According to SevenNet-l3i5 (machine-learned potential), Sn2CGe (Cm) has a lowest optical-branch frequency at the BZ center (negative for an imaginary mode) of 48.18 cm-1. At the PBE level, the magnesium hafnium nitride Mg₄HfN₄ (P4̄3m, cubic) shows a lowest optical-branch frequency at the BZ center (negative for an imaginary mode) of 192.6 cm-1. According to PET-OMat-S (machine-learned potential), zinc-blende SiGe (F-43m) (+1.12% shear strain between [110] and [001]) has a lowest optical-branch frequency at the BZ center (negative for an imaginary mode) of 397.1 cm-1. According to PET-OMat-S (machine-learned potential), wurtzite indium(III) nitride has a lowest optical-branch frequency at the BZ center (negative for an imaginary mode) of 88.04 cm-1. At the PBEsol level, the sodium copper selenide NaCu₄Se₃ (P4/mmm, tetragonal) shows a lowest optical-branch frequency at the BZ center (negative for an imaginary mode) of 47.58 cm-1. At the MACE-MPA-0 (machine-learned potential) level, C₂SiTa₂Ti (P3̄m1, trigonal) shows a lowest optical-branch frequency at the BZ center (negative for an imaginary mode) of 40.39 cm-1. According to r2SCAN, As₂Bi₂Nb₃Ta (Pmm2, orthorhombic) has a lowest optical-branch frequency at the BZ center (negative for an imaginary mode) of 46.53 cm-1. At the PET-MAD-S 1.6 (machine-learned potential) level, FGaH₂ (P4/mmm, tetragonal) shows a lowest optical-branch frequency at the BZ center (negative for an imaginary mode) of 131.1 cm-1.